Simulation summary

Q: What does r²SCAN+D3(BJ) give for Li(i)× in triclinic Ag1 Cl6 Na1 (P-1) (supercell size: 32 atoms)?
A: The net μ_spin per cell is 1 μB and the largest on-site spin moment is 0.256 μB.

Task: estimate the AM05 result for rhombohedral O6 Sc1 Y3 (R-3) (remark: doubtful: it includes the strain energy of another functional's geometry).
Answer: enthalpy of formation -3.56 eV atom⁻¹